Computed values

Formula & Symmetry & Functional & Result & observed \\
\hline
N31 P1 Si16 Zn16 & P1, No. 1 & r2SCANh & cell volume per atom 10.4 Å3/atom & - \\
BaH₂ (barium hydride) & Fm3̄m, No. 225 & r²SCAN & ρ 3.64 g/cm^3; decomposition energy (negative if stable) 41 meV per atom; energy of cohesion 2.83 eV atom⁻¹ & BaH2 (distorted PbCl2 type, Pnma): density = 4.15 g/cm³ \\
MoO₃ (molybdenum trioxide) & P2₁, No. 4 & r²SCAN & magnetic moment per atom 0.00 μB/atom & - \\
RbInTe2 & C2/c & r2SCAN+rVV10 & shear modulus 5 GPa; E-modulus 14 GPa & - \\
Al1 In1 Sb2 & I4̄2d, No. 122 & HSE06+D3 & E_form -0.15 eV atom⁻¹ & - \\
(1 1 1)-oriented Al1 As2 S5 Tl1 surface & P1, No. 1 & r²SCAN & specific surface energy 0.20 J/m² & - \\
B2 Ca1 O6 Th1 & R3̄, No. 148 & HSE & calculated energy gap 6.81 eV & - \\
(0 0 1)-oriented C4 Hf5 Ta1 surface & C2/m, No. 12 & r²SCAN & work function φ 3.28 eV & - \\